First-principles data

Within r2SCAN meta-GGA, hexagonal Hf3GeC2 (P63/mmc, hexagonal) is found to have a line resistivity at 8 nm linewidth and 300 K (square cross-section, r2SCAN) of 32.6 uOhm cm. Within r2SCAN meta-GGA, orthorhombic Al2Mo3Si4 (C222, orthorhombic) is found to have a line resistivity at 8 nm linewidth and 300 K (square cross-section, r2SCAN) of 46.3 uOhm cm. LaZn2 (Imma) was studied in r2SCAN meta-GGA, where its line resistivity at 8 nm linewidth and 300 K (square cross-section, r2SCAN) equals 93.4 uOhm cm. tetragonal Be3AuIr2 (P4/mmm, tetragonal) was studied in r2SCAN meta-GGA, where its line resistivity at 8 nm linewidth and 300 K (square cross-section, r2SCAN) equals 11.5 uOhm cm. YIr3P (I4mm) was studied in r2SCAN meta-GGA, where its line resistivity at 8 nm linewidth and 300 K (square cross-section, r2SCAN) equals 39.9 uOhm cm. Within r2SCAN meta-GGA, tetragonal ZnCu2Ni (P4/mmm, tetragonal) is found to have a line resistivity at 8 nm linewidth and 300 K (square cross-section, r2SCAN) of 16.0 uOhm cm. Within r2SCAN meta-GGA, tetragonal AlTcNb (P4/nmm, tetragonal) is found to have a line resistivity at 8 nm linewidth and 300 K (square cross-section, r2SCAN) of 25.8 uOhm cm. Within r2SCAN meta-GGA, monoclinic Bi2Pt3Se2 (C2/m, monoclinic) is found to have a line resistivity at 8 nm linewidth and 300 K (square cross-section, r2SCAN) of 93.3 uOhm cm. tetragonal Ga3Cu7Li2 (I4/mmm, tetragonal) was studied in r2SCAN meta-GGA, where its line resistivity at 8 nm linewidth and 300 K (square cross-section, r2SCAN) equals 15.1 uOhm cm. Within r2SCAN meta-GGA, TiCuAl2 (P4/mmm) is found to have a line resistivity at 8 nm linewidth and 300 K (square cross-section, r2SCAN) of 16.9 uOhm cm. Within r2SCAN meta-GGA, hexagonal CuMgLa (P-62m, hexagonal) is found to have a line resistivity at 8 nm linewidth and 300 K (square cross-section, r2SCAN) of 75.1 uOhm cm. Within r2SCAN meta-GGA, orthorhombic Sn3ZnRb (Cmcm, orthorhombic) is found to have a line resistivity at 8 nm linewidth and 300 K (square cross-section, r2SCAN) of 20.8 uOhm cm. Within r2SCAN meta-GGA, rock-salt ScS is found to have a line resistivity at 8 nm linewidth and 300 K (square cross-section, r2SCAN) of 38.2 uOhm cm. Within r2SCAN meta-GGA, H-phase AlTi2N is found to have a line resistivity at 8 nm linewidth and 300 K (square cross-section, r2SCAN) of 29.0 uOhm cm. Within r2SCAN meta-GGA, tetragonal RuCaB (P4/nmm, tetragonal) is found to have a line resistivity at 8 nm linewidth and 300 K (square cross-section, r2SCAN) of 28.3 uOhm cm. trigonal Zr2HfC3 (P-3m1, trigonal) was studied in r2SCAN meta-GGA, where its line resistivity at 8 nm linewidth and 300 K (square cross-section, r2SCAN) equals 55.4 uOhm cm.